* zinc oxide ZnO, Pb replacing Zn (Pb_{Zn}), charge +1, spin 1/2, about C3v symmetry, nucleus: Pb with 4 O at 2.17 to 2.19 Å, part of the defect and with the most spin: r2SCAN on HSE06 geometries (remark: the isotropic part lacks core polarization) isotropic ²⁰⁷Pb hyperfine coupling a 24170 MHz, anisotropic ²⁰⁷Pb hyperfine constant b (A∥ = a + 2b) 1.49 MHz